crystal  symmetry  functional  result
L12 Ag3Au  Pm-3m, no. 221  PBE  enthalpy of formation 0.0 eV per atom
ScBN2  P3m1, no. 156  PET-OMAD-S (machine-learned potential)  minimum optical phonon frequency ω_min at the Γ point (imaginary modes negative) 104.0 cm-1
Rh6ZrCaSi4  P6/mmm, no. 191  PBE  a 5.485 angstrom; lattice parameter c 7.373 angstrom; density 7.444 g/cm3; mean nearest-neighbour (NN) spacing 2.542 angstrom
ReTiS2Se2  P3m1, no. 156  LDA  enthalpy of formation -0.8 eV per atom